Computed values

1. BaAgZn2 in R-3m: r2SCAN density 6.083 g/cm³, mean distance to the nearest neighbour 2.821 Å, lattice constant a 4.529 Å, lattice constant c 17.33 Å, mean distance from the Ag site to its 6 nearest neighbours 2.652 Å
2. HfAuZn in P-6m2: PBEsol density 14.36 g/cm³, mean distance to the nearest neighbour 2.703 Å, lattice constant a 4.467 Å, lattice constant c 2.950 Å, mean distance from the Au site to its 3 nearest neighbours 2.579 Å
3. CsAsS2 in Cm: PBEsol density 4.526 g/cm³, mean distance to the nearest neighbour 2.785 Å, lattice constant a 6.635 Å, lattice constant b 3.832 Å, lattice constant c 8.154 Å, β of the conventional cell 105.7 °
4. ordered ScInSe2.5S0.5 in Cm: rVV10 density 4.614 g/cm³, mean distance to the nearest neighbour 2.617 Å, lattice constant a 20.43 Å, lattice constant b 4.021 Å, lattice constant c 6.955 Å, β of the conventional cell 109.8 °
5. Li2HgSiSe3Te in Cm: r2SCAN density 4.933 g/cm³, mean distance to the nearest neighbour 2.425 Å, lattice constant a 8.403 Å, lattice constant b 8.262 Å, lattice constant c 7.168 Å, β of the conventional cell 124.8 °
6. LaPdIrGe2 in I-4m2: r2SCAN density 10.10 g/cm³, mean distance to the nearest neighbour 2.662 Å, lattice constant a 4.294 Å, lattice constant c 10.39 Å, mean distance from the Pd site to its 4 nearest neighbours 2.500 Å
7. BiScO2S in P4mm: r2SCAN density 5.958 g/cm³, mean distance to the nearest neighbour 2.213 Å, lattice constant a 3.894 Å, lattice constant c 5.845 Å, mean distance from the Sc site to its 5 nearest neighbours 2.150 Å
8. ordered SrS0.75Se0.25 in Pm-3m: r2SCAN density 3.831 g/cm³, mean distance to the nearest neighbour 3.054 Å, lattice constant a 6.107 Å, mean distance from the Sr site to its 6 nearest neighbours 3.054 Å
9. ErAuCu4 in F-43m, biaxially strained by +2.4% in the (001) plane: PBEsol density 11.68 g/cm³, mean distance to the nearest neighbour 2.589 Å, shortest distance from Cu to its first shell of neighbours 2.454 Å, longest distance from Cu to its first shell of neighbours 2.545 Å, strain normal to the (001) plane -2.425 %
10. HfTa3Nb2C3 in P3m1: r2SCAN density 12.21 g/cm³, mean distance to the nearest neighbour 2.203 Å, lattice constant a 3.138 Å, lattice constant c 15.04 Å, mean distance from the Hf site to its 3 nearest neighbours 2.272 Å
11. Sc2Pd2Zn in Immm: r2SCAN density 6.801 g/cm³, mean distance to the nearest neighbour 2.631 Å, lattice constant a 4.245 Å, lattice constant b 5.533 Å, lattice constant c 7.653 Å, mean distance from the Pd site to its 10 nearest neighbours 2.783 Å
12. Ba2SrSc4O9 in R-3m: HSE06 density 5.040 g/cm³, mean distance to the nearest neighbour 2.177 Å, lattice constant a 5.743 Å, lattice constant c 23.74 Å, mean distance from Ba to its 9 nearest neighbours 2.833 Å, mean distance from Sr to its 9 nearest neighbours 2.955 Å
13. TiTaN2 in Pmmn: r2SCAN density 10.60 g/cm³, mean distance to the nearest neighbour 2.159 Å, lattice constant a 2.945 Å, lattice constant b 5.361 Å, lattice constant c 5.096 Å, mean distance from the Ta site to its 6 nearest neighbours 2.167 Å
14. ordered Mg0.2Hg0.8Se0.6Te0.4 in R3m: r2SCAN density 6.996 g/cm³, mean distance to the nearest neighbour 2.701 Å, lattice constant a 4.461 Å, lattice constant c 54.49 Å, mean distance from the Hg site to its 4 nearest neighbours 2.744 Å
15. NaGaSSe in I212121: r2SCAN density 3.458 g/cm³, mean distance to the nearest neighbour 2.441 Å, lattice constant a 6.394 Å, lattice constant b 6.545 Å, lattice constant c 9.353 Å, mean distance from the Na site to its 4 nearest neighbours 2.839 Å
16. LaLuNb2O8 in I-4: HSE06 density 6.681 g/cm³, mean distance to the nearest neighbour 1.950 Å, lattice constant a 5.270 Å, lattice constant c 11.23 Å, mean distance from the Lu site to its 8 nearest neighbours 2.365 Å